Task: estimate the DFT (PBE) result for rhombohedral MoHfCN (space group R3m).
Answer: mean atomic volume 11 Å³/atom

Task: estimate the DFT (LDA) result for rhombohedral InYSc2O6 (space group R3) (biaxially strained by +1.5% in the (0001) plane).
Answer: mean atomic volume 12 Å³/atom